Computed values

r2SCAN+D3(BJ)-ATM predicts that cubic Fr<sub>2</sub>AgBiCl<sub>6</sub> (Fm-3m, #225) has a hole eff. mass (directional harmonic avg.) of 0.439 m0.
r2SCAN predicts that TaInS2 (P-6m2) (+2.4% uniaxial strain along [0001], other dimensions held) has an ab-plane ρ × λ of 17.07 10⁻¹⁶ Ω m², a ρλ along the c-axis of 34.06 10⁻¹⁶ Ω m² and a σ (uniaxial, tension positive) of 2.664 GPa.